First-principles data

When C on O's site next to interstitial Li in beta-Ga2O3 (space group C2/m) (charge -1, on the O site with 4 Ga at 1.87 to 2.07 Å) is calculated with r²SCAN (remark: such values missed their lab check), the O 1s ΔBE (initial state, defective minus perfect crystal, 2-atom average at 2.2 Å from the defect center) is -0.58 eV, the O 1s XPS binding energy shift from the pristine host (initial-state approximation, one atom 2.3 Å away from the defect center) is -0.35 eV, the O 1s ΔBE (initial state, defective minus perfect crystal, 2-atom average at 3.1 Å from the defect center) is -0.69 eV, the O 1s XPS binding energy shift from the pristine host (initial-state approximation, one atom 3.8 Å away from the defect center) is -0.89 eV and the O 1s ΔBE (initial state, defective minus perfect crystal, 2-atom average at 3.9 Å from the defect center) is -0.56 eV.